Calculated properties

PBEsol run on MgZn2HgSTe3 (Pm) finished: S-wave velocity of the polycrystalline material = 1.800 km/s, θD^el = 197.1 K